lanthanum indate (LaInO3) [P6_3/mmc], 8 GPa
functional: PBEsol0
calculated VBM–CBM gap: 4.42 eV

Ti3MgC [Pm-3m]
functional: PBEsol+DMFT
calculated VBM–CBM gap: 0.00 eV